Calculated properties

Crystal  Space group  Theory  Result
Mo-Ni-Ga compound MoNi9Ga2  P4/mmm  r2SCAN meta-GGA  electrons per atom (filled shells, Ga 4p) 2.5; band centre from the Fermi level (filled shells, Ga 4p) -4.39 eV
La-Ru-Ir-Pt compound La8RuIr2Pt  P2/m  r2SCAN meta-GGA  electrons per atom (filled shells, Ir 5d) 8.0; band centre from the Fermi level (filled shells, Ir 5d) -2.97 eV; electrons per atom (filled shells, Pt 5d) 8.9; band centre from the Fermi level (filled shells, Pt 5d) -3.96 eV